First-principles data

formula; symmetry; case; method; remark; specific surface energy [J/m^2]
tetragonal SnZn2SiAs4; #121; (100) surface plane, 14.2 Å film; PET-OMat-S (machine-learned potential); -; 0.68
KAg2SbSe4; I-42m; (100) surface, 14.0 Å film; HSE; doubtful: the cells may differ in a second way, such as a distortion that only some of them made, so their differences needn't come from the stated change; 0.12
InGa2P2Sb; Imm2; (100) surface, 8.1 Å film; GGA-PBEsol; -; 0.56
trigonal Sn2AuCo3; #164; (10-10) surface plane, 3.7 Å film; HSE; doubtful: it includes the strain energy of another functional's geometry; 0.48
cubic In2Pd; #225; (111) surface plane, 18.3 Å film; TM; doubtful: it includes the strain energy of another functional's geometry; 0.99
orthorhombic Zr3GeO; #63; (100) surface plane, 5.3 Å film; DFT-LDA; doubtful: it includes the strain energy of another functional's geometry; 2.04
tetragonal MnMgP; #129; (100) surface plane, 9.3 Å film; GGA-PBEsol; -; 1.49
tetragonal AlZnPdRh; #99; (110) surface plane, 10.7 Å film; r²SCAN; -; 1.66
trigonal TiHf3As4; #156; (11-20) surface plane, 9.3 Å film; PET-OMat-S (machine-learned potential); -; 1.34
monoclinic PdCoAs6; #12; (110) surface plane, 8.9 Å film; r²SCAN; doubtful: it includes the strain energy of another functional's geometry; 0.91
Cr4AuGeC2; P-6m2; (11-20) surface, 7.2 Å film; MACE-MPA-0 (machine-learned potential); -; 1.91
HfCu2In; Fm-3m; (110) surface, 8.9 Å film; BEEF-vdW; doubtful: it includes the strain energy of another functional's geometry; 1.43
Zr2Ni2GeSb; I-42d; (110) surface, 4.2 Å film; r²SCAN; -; 1.70
Fe4Pt3Pd2; C2/m; (100) surface, 8.0 Å film; r²SCAN+rVV10; -; 2.41
monoclinic Pt2La5; #15; (001) surface plane, 10.8 Å film; GGA-PBEsol; -; 0.98
tetragonal Pt2YBa; #123; (110) surface plane, 7.5 Å film; DFT-LDA; doubtful: it includes the strain energy of another functional's geometry; 1.00
rhombohedral CaHfO3 (calcium hafnium oxide); #148; (0001) surface plane, 10.1 Å film; HSE; -; 0.88
hexagonal Ga2Cu3Y; #194; (10-10) surface plane, 3.5 Å film; r²SCAN; -; 1.46
LaAg2Zn; R-3m; (11-20) surface, 11.4 Å film; PET-OMat-S (machine-learned potential); -; 0.78
Pt2Cu13; P-1; (100) surface, 10.6 Å film; r²SCAN+SOC; doubtful: it includes the strain energy of another functional's geometry; 1.83
orthorhombic AgInS2 (silver indium disulfide); #31; (100) surface plane, 4.1 Å film; GGA-PBEsol; -; 0.29
trigonal TlBaAs; #156; (11-20) surface plane, 9.2 Å film; GGA-PBEsol; -; 0.48
tetragonal NiLaGe; #129; (100) surface plane, 4.2 Å film; r²SCAN; -; 1.08
tetragonal RuLaGe3; #107; (100) surface plane, 4.4 Å film; HSE; doubtful: it includes the strain energy of another functional's geometry; 1.25
LaNiAgSi2; P4/nmm; (100) surface, 4.2 Å film; r²SCAN+rVV10; -; 1.55
monoclinic ZnPtSr2; #11; (100) surface plane, 11.5 Å film; PET-OMAD-S (machine-learned potential); -; 0.46
tetragonal NbHf2CN2; #107; (110) surface plane, 11.2 Å film; vdW-DF3-opt1; doubtful: it includes the strain energy of another functional's geometry; 1.83
tetragonal Ga2MgSiAs4; #121; (100) surface plane, 8.7 Å film; MACE-MPA-0 (machine-learned potential); -; 1.00
hexagonal Ga6ScY2; #191; (10-10) surface plane, 6.3 Å film; r²SCAN; doubtful: it includes the strain energy of another functional's geometry; 1.23
Y2PtTe; R-3m; (10-10) surface, 10.6 Å film; HSE; doubtful: it includes the strain energy of another functional's geometry; 1.06
tetragonal V2TiN; #129; (100) surface plane, 7.5 Å film; r²SCAN+D3(BJ)-ATM; -; 3.19
hexagonal Ta2BP; #194; (11-20) surface plane, 6.6 Å film; HSE; doubtful: it includes the strain energy of another functional's geometry; 3.38